Simulation summary

DFT (r2SCAN) run on magnesium aluminium oxide spinel, Fe-for-Mg substitution finished: minimum Fe–O interatomic distance in charge state -1 = 2.04 Å, Fe dopant offset from the lattice site at q = -1 = 0.01 Å
hybrid DFT (HSE06) run on corundum-type gallium sesquioxide, Fe interstitial defect finished: minimum Fe–O interatomic distance in charge state +4 = 1.86 Å, minimum Fe–O interatomic distance in charge state +3 = 1.98 Å, minimum Fe–O interatomic distance in charge state +2 = 2.05 Å, minimum Fe–O interatomic distance in charge state +1 = 2.11 Å